vertical ZrSSe/MoSSe heterostructure of monolayers / r²SCAN+rVV10 / binding energy 15.7 meV/Å² / spacing 3.50 Å / interface dipole 0.0906 eV
vertical TeO₂/WSeTe heterostructure of monolayers / r²SCAN+rVV10 / binding energy 16.2 meV/Å² / spacing 3.34 Å / interface dipole -0.0213 eV
BiOI on InSe / r²SCAN+rVV10 / binding energy 11.3 meV/Å² / spacing 3.64 Å
vertical MoTeS/WSeTe heterostructure of monolayers / r²SCAN+rVV10 (remark: unreliable, as it has next to no gap) / binding energy 18.5 meV/Å² / spacing 3.60 Å / interface dipole 0.364 eV